Simulation summary

IrSi (Pnma), interstitial I, I takes a site of Si and pushes that atom out, under 1 bar of I2, if no compound forms by r²SCAN+rVV10 on rescaled r²SCAN geometries (remark: not checked against measurements; the lowest interstitial has a host atom off its site, which may take a high barrier to reach; the small cell strains the interstitial, raising its energy) => common logarithm of the equilibrium I-to-host atom ratio in solid solution at 100 °C -82.3, common logarithm of the equilibrium I-to-host atom ratio in solid solution at 400 °C -47.8, common logarithm of the equilibrium I-to-host atom ratio in solid solution at 800 °C -31.7
cubic trinickel silicide (Pm-3m, No. 221), Iᵢ, I takes a site of Si and pushes that atom out, under 1 bar of I2, if no compound forms by RPBE on rescaled r²SCAN geometries (remark: not checked against measurements; the lowest interstitial has a host atom off its site, which may take a high barrier to reach; the whole cell distorts with the interstitial, so it may depend much on the cell's size; the small cell strains the interstitial, raising its energy) => common logarithm of the equilibrium I-to-host atom ratio in solid solution at 100 °C -101.3, common logarithm of the equilibrium I-to-host atom ratio in solid solution at 400 °C -57.8, common logarithm of the equilibrium I-to-host atom ratio in solid solution at 800 °C -37.5
Ni3Al (Pm-3m), interstitial I, I takes a site of Al and pushes that atom out, under 1 bar of I2, if no compound forms by r2SCAN (remark: not checked against measurements; run without spin, though r2SCAN would give the crystal moments; the lowest interstitial has a host atom off its site, which may take a high barrier to reach; in the undisturbed crystal it would dissolve less, bind to vacancies much more strongly and perhaps move faster; the small cell strains the interstitial, raising its energy) => common logarithm of the equilibrium I-to-host atom ratio in solid solution at 100 °C -91.9, common logarithm of the equilibrium I-to-host atom ratio in solid solution at 400 °C -52.5, common logarithm of the equilibrium I-to-host atom ratio in solid solution at 800 °C -34.2
tetragonal TiAlN₂ (I4₁/amd, No. 141), Iᵢ, I takes a site of N and pushes that atom out, under 1 bar of I2, if no compound forms by RPBE on rescaled r²SCAN geometries (remark: not checked against measurements; the small cell strains the interstitial, raising its energy) => common logarithm of the equilibrium I-to-host atom ratio in solid solution at 100 °C -188.5, common logarithm of the equilibrium I-to-host atom ratio in solid solution at 400 °C -106.8, common logarithm of the equilibrium I-to-host atom ratio in solid solution at 800 °C -68.8